monoclinic Zr4SiTe5 (C2/m); r2SCAN+rVV10; absorptive part of the interband relative permittivity at 3 eV 8.5; absorptive part of the interband relative permittivity at 5 eV 9.6